VGeO<sub>4</sub> (I-4) was studied in PET-OMat-S (machine-learned potential), where its single-crystal elastic constant C44 equals 8.82 GPa, its Hill-averaged Poisson ratio equals 0.265, its longitudinal sound speed in the polycrystalline material equals 3.276 km s⁻¹, its S-wave velocity of the polycrystalline material equals 1.852 km s⁻¹ and its θ<sub>D</sub> from elastic constants equals 229.2 K.

Ga2Al3P2Sb3 (R3m) was studied in PET-OMAD-S (machine-learned potential), where its single-crystal elastic constant C44 equals 26.53 GPa, its Hill-averaged Poisson ratio equals 0.284, its empirical Vickers hardness estimate equals 4.564 GPa, its longitudinal sound speed in the polycrystalline material equals 4.841 km s⁻¹, its S-wave velocity of the polycrystalline material equals 2.657 km s⁻¹ and its θ<sub>D</sub> from elastic constants equals 301.1 K.

Li<sub>4</sub>PbSb<sub>2</sub> (R-3m) was studied in PET-MAD-S 1.6 (machine-learned potential), where its single-crystal elastic constant C44 equals 18.79 GPa, its Hill-averaged Poisson ratio equals 0.237, its longitudinal sound speed in the polycrystalline material equals 3.454 km s⁻¹, its S-wave velocity of the polycrystalline material equals 2.028 km s⁻¹ and its θ<sub>D</sub> from elastic constants equals 237.5 K.

Zn4HgS5 (R3m) was studied in PET-MAD-S 1.6 (machine-learned potential), where its single-crystal elastic constant C44 equals 24.34 GPa, its Hill-averaged Poisson ratio equals 0.323, its longitudinal sound speed in the polycrystalline material equals 4.643 km s⁻¹, its S-wave velocity of the polycrystalline material equals 2.376 km s⁻¹ and its θ<sub>D</sub> from elastic constants equals 288.3 K.